[DFT-HSE06] Tl2SrPbBr6 (R3, no. 146) (remark: doubtful: it includes the strain energy of another functional's geometry): mixing enthalpy with respect to R3c TlPbBr3 and R3c TlSrBr3 = 3.881 meV per atom